{"formula": "tetragonal cesium calcium bromide Cs2CaBr4", "sg": "I4/mmm", "xc": "r2SCAN", "net magnetic moment μ [μ_B/atom]": 0.00}
{"formula": "orthorhombic intermetallic La3Y2Mg3", "sg": "Immm", "xc": "r2SCAN", "average formation energy E_f for a vacancy set [eV]": 1.36}
{"formula": "orthorhombic lithium tantalum oxide Li2TaO3", "sg": "Immm", "case": "(001) surface", "xc": "r²SCAN+rVV10", "work function Φ [eV]": 2.35}
{"formula": "tetragonal tantalum manganese boride Ta2MnB2", "sg": "P4/mbm", "xc": "r2SCAN", "shear modulus [GPa]": 205, "Young's modulus of elasticity [GPa]": 485}
{"formula": "Ti10Si3As3", "sg": "P-62m", "xc": "r2SCAN", "ρ [g/cm3]": 5.26, "E_hull (compound itself excluded from the hull) [meV per atom]": 15, "cohesive energy Ec [eV atom⁻¹]": 5.23, "D(EF) [per eV per atom]": 0.67}
{"formula": "monoclinic BiMgSe2I", "sg": "C2/m", "xc": "r2SCAN", "K0 [GPa]": 32}
{"formula": "orthorhombic yttrium vanadate", "sg": "Cmcm", "experimental value": "YVO4 (I41/amd): bulk modulus = 138 GPa", "xc": "r2SCAN", "K0 [GPa]": 72}
{"formula": "SmBi2O4Br", "sg": "P4/mmm", "xc": "G0W0@r²SCAN", "remark": "4f levels left out", "calculated fundamental band gap from G₀W₀ [eV]": 2.58}
{"formula": "orthorhombic titanium rhodium germanide TiRhGe", "sg": "Pnma", "xc": "r2SCAN", "formation energy [eV atom⁻¹]": -0.82}
{"formula": "tetragonal yttrium silver antimonide YAgSb2", "sg": "P4/nmm", "xc": "r2SCAN", "net magnetic moment μ [μ_B/atom]": 0.00}
{"formula": "La3AlSe6", "sg": "Cmc21", "xc": "the RPA on formation and cohesion (on r²SCAN's orbitals)", "E_f (RPA) [eV atom⁻¹]": -1.93}
{"formula": "orthorhombic intermetallic Pt5Ga3", "sg": "Cmmm", "xc": "r2SCAN", "calculated E_gap [eV]": 0.00}
{"formula": "orthorhombic intermetallic V5Ru", "sg": "Cmmm", "xc": "r2SCAN", "formation energy [eV atom⁻¹]": -0.25}
{"formula": "hexagonal intermetallic SrLaAl", "sg": "P63/mmc", "case": "(10-13) surface", "xc": "r2SCAN", "remark": "perhaps lowered by a distortion", "surface energy σ [J/m^2]": 0.73}
{"formula": "orthorhombic intermetallic Sc6AuZn5", "sg": "Cmmm", "xc": "r2SCAN", "volume [A^3/atom]": 18.6}
{"formula": "YGa7Al24N32", "sg": "Cm", "xc": "r²SCANh", "calculated band gap with SOC [eV]": 4.85, "ρ [g/cm3]": 4.04, "E_hull (compound itself excluded from the hull) [meV per atom]": 37}
{"formula": "orthorhombic scandium indium selenide ScInSe3", "sg": "Cmc21", "case": "(010) surface", "xc": "r²SCAN+rVV10", "surface energy σ [J/m^2]": 0.14}
{"formula": "orthorhombic ordered Mg0.5Zn0.5S", "sg": "Pna21", "case": "(010) surface", "xc": "r2SCAN", "ionization potential (semilocal DFT) [eV]": 6.58, "electron affinity χ from a semilocal functional [eV]": 3.15}
{"formula": "chalcopyrite magnesium germanium diarsenide", "xc": "HSE06", "volume [A^3/atom]": 24.7}
{"formula": "tetragonal intermetallic LaZrPd6", "sg": "P4/mmm", "case": "(113) surface", "xc": "r2SCAN", "surface energy σ [J/m^2]": 1.56}
{"formula": "monoclinic uranium(V) oxide", "sg": "C2/c", "xc": "r2SCAN", "site magnetic moment (max.) [Bohr magnetons]": 0.87, "μ0M [T]": 0.00, "energy of the lowest non-ferromagnetic order relative to the ferromagnetic state [meV per magnetic atom]": -7}
{"formula": "La4AgO7", "sg": "C2/m", "xc": "HSE06", "remark": "without spin-orbit coupling", "n-type Fermi surface complexity factor Nv*K* from HSE06": 6.6, "smallest principal electron effective mass (HSE06) [m_e]": 0.37, "HSE06 minimum direct CB1–CB2 splitting near the CBM [eV]": 2.17, "assured electron Fermi-surface complexity factor Nv*K* at the HSE06 level": 4.6, "assured conduction-band density of states effective mass at the HSE06 level [m_e]": 2.62, "minimum vertical separation between the two lowest conduction bands near the CBM (HSE06, up to 5 eV) [eV]": 2.17}
{"formula": "stannite Ag2CdGeSe4", "sg": "I-42m", "xc": "HSE06", "calculated direct band gap [eV]": 0.88, "calculated band gap with SOC [eV]": 0.79, "ρ [g/cm3]": 5.58, "E_hull (compound itself excluded from the hull) [meV per atom]": -2}
{"formula": "hexagonal niobium cobalt phosphide Nb2Co12P7", "sg": "P-6", "xc": "r2SCAN", "shear modulus [GPa]": 111, "Young's modulus of elasticity [GPa]": 288}